Calculated properties

Calculations on the recoil ejection of F from the surface of bare m-HfO₂(1̄11) surface with HF added (0.8 per nm²) (kick along the outward normal to the F atom, which has 2 F-Hf bonds to the surface and lies 0.81 Å below the highest atom, 1.31 nm² cell at 0 K, one trajectory after a recoil of 8.47 eV) with r2SCAN molecular dynamics (remark: the fragment may still share charge with the slab where its flight was stopped) yield an outward z-displacement of F at time 5.91 fs of 0.54 Å, an outward z-displacement of F at time 12.35 fs of 1.07 Å, an outward z-displacement of F at time 18.33 fs of 1.52 Å, an outward z-displacement of F at time 26.37 fs of 2.05 Å, an outward z-displacement of F at time 35.26 fs of 2.57 Å and an outward z-displacement of F at time 44.26 fs of 3.05 Å.